rock-salt ScS (Fm-3m), +1% biaxial strain in the (111) plane / r2SCAN meta-GGA / density of electronic states g(E) within roughly 0.2 eV on either side of the Fermi level: 0.520 states/eV per atom / average v$_{F}$: 7.379 10⁵ m/s / free-carrier plasma energy averaged over all directions: 6.586 eV / in-plane Drude plasma frequency: 6.576 eV / intraband plasma frequency ω$_{p}$ (E ∥ c): 6.605 eV / mean ρ$_{0}$ × λ over crystal directions: 8.855 10⁻¹⁶ Ω m²
NbGa3 (I4/mmm), -1.5% biaxial strain in the (001) plane / DFT (PBE) / density of electronic states g(E) within roughly 0.2 eV on either side of the Fermi level: 0.170 states/eV per atom / average v$_{F}$: 3.541 10⁵ m/s / energy difference ΔE with respect to the unstrained lattice: 7.328 meV/atom / ⟨σ$_{∥}$⟩ (tension positive): -5.003 GPa
Ti2AlC MAX phase (P63/mmc) / vdW-DF / density of electronic states g(E) within roughly 0.2 eV on either side of the Fermi level: 0.341 states/eV per atom
fluorite-type PtAl$_{2}$ / optB86b-vdW / density of electronic states g(E) within roughly 0.2 eV on either side of the Fermi level: 0.395 states/eV per atom / average v$_{F}$: 9.877 10⁵ m/s
CuRh (P-3m1) / DFT (PBE) / density of electronic states g(E) within roughly 0.2 eV on either side of the Fermi level: 1.084 states/eV per atom / average v$_{F}$: 3.416 10⁵ m/s
YGaPb (F-43m) / DFT (PBEsol) / density of electronic states g(E) within roughly 0.2 eV on either side of the Fermi level: 0.738 states/eV per atom / average v$_{F}$: 5.266 10⁵ m/s / second-order elastic constant C$_{11}$: 59.46 GPa / second-order elastic constant C$_{12}$: 44.04 GPa / second-order elastic constant C$_{44}$: -13.75 GPa
tetragonal LaC$_{2}$ (I4/mmm), -1% [110] uniaxial strain / r2SCAN meta-GGA / density of electronic states g(E) within roughly 0.2 eV on either side of the Fermi level: 0.312 states/eV per atom / average v$_{F}$: 7.719 10⁵ m/s / free-carrier plasma energy averaged over all directions: 5.946 eV / mean ρ$_{0}$ × λ over crystal directions: 12.11 10⁻¹⁶ Ω m²
TaMoC$_{2}$ (P-3m1) / DFT (PBE) / density of electronic states g(E) within roughly 0.2 eV on either side of the Fermi level: 0.586 states/eV per atom / average v$_{F}$: 3.788 10⁵ m/s
Lu (P63/mmc), at 4 GPa / DFT (PBEsol) / density of electronic states g(E) within roughly 0.2 eV on either side of the Fermi level: 1.549 states/eV per atom / free-carrier plasma energy averaged over all directions: 4.753 eV / in-plane Drude plasma frequency: 4.041 eV / intraband plasma frequency ω$_{p}$ (E ∥ c): 5.926 eV / mean ρ$_{0}$ × λ over crystal directions: 8.762 10⁻¹⁶ Ω m² / in-plane ρλ product: 12.36 10⁻¹⁶ Ω m²
C15 LaNi$_{2}$ (Fd-3m) / DFT (PBE) / density of electronic states g(E) within roughly 0.2 eV on either side of the Fermi level: 0.570 states/eV per atom
Ga-I, applied [010]–[001] shear of +5.4% / LDA (VWN) / density of electronic states g(E) within roughly 0.2 eV on either side of the Fermi level: 0.216 states/eV per atom / average v$_{F}$: 7.724 10⁵ m/s
ZrVC (R3m), fixed ZrTiC cell / DFT (PBEsol) / density of electronic states g(E) within roughly 0.2 eV on either side of the Fermi level: 0.930 states/eV per atom / average v$_{F}$: 2.685 10⁵ m/s / free-carrier plasma energy averaged over all directions: 3.864 eV / in-plane Drude plasma frequency: 3.788 eV / intraband plasma frequency ω$_{p}$ (E ∥ c): 4.011 eV / mean ρ$_{0}$ × λ over crystal directions: 10.68 10⁻¹⁶ Ω m²